Computed values

Crystal; Symmetry; Case; Functional; Remark; Result
BaScAuTe3; P21/m; (110) surface, 11.5 Å film; DFT (LDA); doubtful: it includes the strain energy of another functional's geometry; surface energy 0.50 J/m²
HgPb2S3; C2/m, no. 12; (001) surface plane, 12.0 Å thick film; hybrid DFT (HSE06); -; calculated smallest direct gap 2.013 eV